First-principles data

DFT-r2SCAN run on AgBa5 (P4/mmm, No. 123) finished: volume per atom = 54.7 Å³/atom
DFT-r2SCAN run on Pt2Ni3 (I4/mmm) finished: volume per atom = 12.6 Å³/atom
DFT-r2SCAN run on AlPdZrLi (F-43m, No. 216), beryllium substitutional on lithium (Be(Li)), 1 in 8 finished: unit cell dimension a = 6.332 angstrom, ⟨dNN⟩ (dopant site, 8-fold coordination) = 2.686 angstrom, ΔV/V (per-atom volumes) = -0.326 %
DFT-r2SCAN run on Sn3Ni2 (P6_3/mmc, No. 194) finished: E_form = -0.16 eV atom⁻¹